DFT results

a parallel bilayer of GaSe-type AlSe on SnS2 with its upper layer shifted 5/6 of the cell's long diagonal from AbC CaaC stacking, sites lettered from the bottom, anions in capitals, strained to a common lattice, AbC AbbA is at 1/3 | r2SCAN+rVV10 (remark: not checked against measurements) | energy relative to AbC AbbA stacking: 41.94 meV per unit cell | distance from the top atomic plane of the lower layer to the bottom atomic plane of the upper layer: 3.590 angstrom | Δφ (electrostatic potential in vacuum, above minus below): 37.5 mV
amorphous GeS₂ network, reaction Ge-S + H2 → Ge-H + H-S of one molecule with one Ge-S bond, product state for one 2.25 Å Ge–S bond chosen for a low-energy transition state, attacked Ge bonded to 4 S, leaving S bonded to 2 Ge with a bond angle of 104° | r2SCAN+rVV10 (remark: a learned potential made the glass; other bonds change too) | distance between the attacked Ge and the leaving S: 3.37 angstrom | Ge–H distance (attacked atom to the molecule's attacking atom): 1.53 angstrom | r(attacking H···transferred H): 3.96 angstrom | S(leaving)–H(transferred) distance: 1.37 angstrom
fluorine incorporated in place of oxygen in an amorphous Ga-Zn-O network (Ga-to-Zn ratio of 2 to 1), on a threefold-coordinated O site with Ga neighbors at 1.84, 1.86 and 1.89 Å in the pristine host | hybrid DFT (HSE06) (remark: a learned potential made the glass; not checked against measurements; one site in one model; a lower form exists) | Fermi level, counted upwards from the conduction band minimum, at which the ion takes two electrons and parts into a neutral O vacancy and a distant ion (charge +1): 0.22 eV
CH₂C(O)CHCCH on the Al-precovered (11.7 atoms nm⁻²), Al/Ir-terminated IrAl(110) surface, lateral cell area: 1.02 nm² | RPBE//rev-vdW-DF2 (remark: the same calculation in rev-vdW-DF2 missed its lab check on clean surfaces; the surface itself rearranges) | formation energy (gas-phase references: CH₄, H₂O, H₂): 6.07 eV | change in adsorbate binding energy from the clean surface (positive = weakened, negative = strengthened): -0.99 eV
HfSiO4 (space group I41/amd), Ti on Hf's site next to a vacancy of O, charge -1, spin 1/2, about Cs symmetry, nucleus: O with 1 Si at 1.61 Å, 1 Ti at 2.13 Å and 1 Hf at 2.20 Å, 2.13 Å from the atom with the most spin, mean of 2 alike | r2SCAN on HSE06 geometries (remark: the sign means little, as η is near 1) | ¹⁷O quadrupolar coupling constant C_Q: 2.78 MHz
cubic BAs (space group F4̄3m), C–C defect pair (C_As–C_As), net charge 0 e | DFT (r2SCAN) (remark: such values missed their lab check, which had only other elements; one k-point can split like atoms by about 0.3 eV) | B 1s E_B(defective) − E_B(pristine) in the initial-state picture for an atom 5.0 Å from the defect centre: -0.22 eV
gallium nitride GaN, Al–Ca defect pair (Al_Ga–Ca_Ga), charge +1, spin 1, about C1 symmetry, nucleus: N with 3 Ga at 1.96 to 1.98 Å and 1 Ca at 2.26 Å, 3.84 Å from the atom with the most spin | r2SCAN on HSE06 geometries | ¹⁴N NQCC: 2.06 MHz | site spin magnetisation (Voronoi-cell integration): 0.552 electrons
Co at the Σ5 (310)[001] symmetric tilt grain boundary of Ir (fcc), sitting substitutionally on Ir positions, solute excess counted as 1.07 solute atoms per nm² | LDA + Landauer transport (remark: the same calculation in r2SCAN missed its lab check on pure metals' clean boundaries; the solute hardly binds there; the solute's site lies off the boundary plane; what a magnetic solute adds depends strongly on the functional; the functionals differ on the solute's moment; may not be converged) | segregation-induced change in GB specific resistance: 0.001 fΩ m² | resistance–area product (RA): 0.778 fΩ m² | mean electron reflectivity: 61.6 % | G/A (Landauer): 0.7926 ×10¹⁵ S/m²